Calculated properties

the nucleophilic cleavage by F⁻ of the Si–N bond in the Si(OH)3-NHSiH3 cluster model of Si3N4 in aqueous media (3 added explicit waters, c(etchant) = 1 mol/L, along the associative path) was studied in LC-ωPBE-D3(BJ)/SMD//B3LYP-D4 (remark: this method missed its lab check; in ωB97M-V/SMD it lies below a neighboring minimum, so is no barrier from that side), where its Gibbs energy of the third transition state relative to the separated reactants (H transfer, 25 °C) equals 63.7 kJ/mol.
Within r2SCAN with a full core hole, an O atom (neighbours Ga at 1.82 Å (which has 4 O), Ga at 1.87 Å (4 O), Zn at 2.02 Å (5 O)) in amorphous phase of In-Ga-Zn-O with 1:1:4 cation stoichiometry (no defects, quench no. 2, restructured to lower energy, spectral broadening 1 eV, energy calibration based on the experimental peak position of ZnO) (remark: not checked against measurements; a learned potential made the glass) is found to have a peak cross-section of the O K-edge absorption (1st of 3 peaks) of 1.08 Mb, a peak cross-section of the O K-edge absorption (2nd of 3 peaks) of 0.98 Mb and a peak cross-section of the O K-edge absorption (3rd of 3 peaks) of 0.43 Mb.
Within HSE06-D3(BJ) on r2SCAN+rVV10 geometries, a 3-monolayer-thick WS2 film stacked as AbA CaC AbA (site letters run upward through the stack, cations lowercase and anions uppercase) (remark: not checked against measurements) is found to have an electrostatic potential step (vacuum above minus below) of 0.0 mV and an out-of-plane 2D polarization (positive upward) of 0.000 pC/m.
Within r2SCAN meta-GGA, an O atom (bonded to 1 In and 2 Ga; 3.99 Å from the defect) at an O vacancy (charge +2; the missing O was bonded to 2 In and 1 Ga; nearest metals In at 2.2 Å, Ga at 2.3 Å, In at 2.4 Å, In at 3.3 Å and Ga at 3.6 Å) in low-density non-crystalline InGaZnO4 (mass density 5.53 g/cm³) (remark: such values missed their lab check; a learned potential made the glass) is found to have a quadrupole coupling C_Q of ¹⁷O of 5.56 MHz and a field-gradient asymmetry η of 0.28.
Within HSE06 hybrid DFT, N on Ge's site in diamond-cubic Ge (space group Fd-3m) (net spin 0 μB at charge +1 and 1 μB at charge 0) is found to have a transition level above valence band (+1/0) of 0.31 eV and a transition level below conduction band (+1/0) of 0.48 eV.
An O atom (of a hydroxyl; neighbours Ga at 1.90 Å (which has 3 O), Ga at 2.02 Å (5 O); H at 0.976 Å; 0.98 Å from the defect) at an O vacancy holding two H (charge +2; as one H on metal and a hydroxyl; the missing O was bonded to 2 Ga and 2 Zn; nearest metals Ga at 1.8 Å, Zn at 2.6 Å, Zn at 2.9 Å, Ga at 3.0 Å and Zn at 3.1 Å) in a-Ga-Zn-O (cation ratio Ga:Zn = 1:1) was studied in LAK ΔSCF on r2SCAN geometries (remark: a learned potential made the glass; without the cell's charged background, about 0.2 eV higher per unit of positive charge), where its core-level O 1s binding-energy shift (relative to its element's mean in the defect-free film) equals 1.60 eV.
Within HSE06 hybrid DFT, a Cr interstitial defect (Cr(i)) in cubic diamond (carbon) (remark: a lower state may be missing; this method missed its lab check on levels) is found to have a zero phonon line (hole capture at charge -1) of 3.76 eV, a relaxation energy (hole capture at charge -1) of 0.15 eV, a mean phonon energy (hole capture at charge -1) of 112 meV, a lower bound on the Huang Rhys factor (hole capture at charge -1) of 1.3, a classical barrier to nonradiative capture (hole capture at charge -1) of 22.34 eV and an emission peak if radiative (hole capture at charge -1) of 3.61 eV.
A Hf atom (bonded to 7 O at 2.04 to 2.26 Å; 6.4 Å into the orthorhombic HfO2 from the interface) in a stack of orthorhombic HfO2(100) on amorphous Al2O3 was studied in r2SCAN ΔSCF on HSE06 geometries (remark: atoms' shifts narrowly missed their lab check; one small model of the interface; the frozen core made Hf's shifts 21% too large in test molecules), where its core-level Hf 4f binding-energy shift (relative to the mean line inside the orthorhombic HfO2) equals -0.10 eV.
Within HSE06 hybrid DFT, hexagonal Zr5Pb3 (space group P6_3/mcm) (r2SCAN-relaxed structure) is found to have a ballistic conductance per area (across the (0001) plane) of 0.298 ×10¹⁵ S/m², a ballistic conductance per area (across the (10-10) plane) of 0.209 ×10¹⁵ S/m², a ballistic conductance per area (across the (11-20) plane) of 0.213 ×10¹⁵ S/m² and a ballistic conductance per area (across the (10-11) plane) of 0.278 ×10¹⁵ S/m².
the gas-phase dissociation AlMe2(SMe)⁺ → AlMe(SMe) + CH3⁺ was studied in ωB97M-V//ωB97X-D3(BJ) (remark: not checked against measurements), where its dissociation energy at 0 K equals 4.77 eV.
Within PBEsol ΔSCF on r2SCAN+rVV10 geometries, a C atom (in C10H10Hf; bonded to H, 2 C and Hf; one of 7 alike) of reacted HfCp2Me2 (split into C10H10Hf (on W) and 2 × CH3 (on W)) on pristine W(110) (surface coverage 0.88 nm⁻²) (remark: not checked against measurements; other products may be lower) is found to have a core-level C 1s binding-energy shift (relative to C bonded to H, 2 C and Hf in gaseous HfCp2Me2, after adding the adsorbate-free surface's work function) of -0.62 eV.
the gas-phase dissociative ionization e⁻ + LaCp2 → LaCp + Cp⁺ + 2 e⁻ was studied in ωB97M-V//ωB97X-D3(BJ) (remark: not checked against measurements; a ground state's spin is unsure; spin-contaminated), where its thermochemical threshold energy at 0 K equals 12.57 eV.
electron-impact ion-pair formation of Co⁺ and Br⁻ from gas-phase CoBr was studied in ωB97M-V//ωB97X-D3(BJ) (remark: not checked against measurements; the double hybrid and the other functionals disagree), where its thermochemical threshold energy at 0 K equals 7.59 eV.
wurtzite GaN doped with 33.3% Sc on the cation sites (uniform switching path through layered-hexagonal, (0001) film, ε_biax = +2%, one quasirandom Ga32Sc16N48 cell) was studied in HSE06 on r2SCAN+rVV10 geometries (remark: not checked against measurements), where its switching barrier equals 228.8 meV per formula unit.
Within ωB97M-V//ωB97X-D3(BJ), the gas-phase oxidative addition RhCp + NH3 → RhH(NH2)Cp is found to have a Eckart tunneling factor at the highest transition state (100 °C, triplet path) of 2.2, a Eckart tunneling factor at the highest transition state (200 °C, triplet path) of 1.6, a Eckart tunneling factor at the highest transition state (300 °C, triplet path) of 1.4 and a Eckart tunneling factor at the highest transition state (400 °C, triplet path) of 1.3.
The exchange of a solute Re atom with a neighboring Ir vacancy in cubic Ir (iridium) (space group Fm-3m) (d = 2.72 Å, Δ(x, y, z) = (0, 0.5, 0.5) in fractional coordinates) was studied in r2SCAN meta-GGA (remark: not checked against measurements; not relaxed in its magnetic state), where its energy barrier equals 3.33 eV.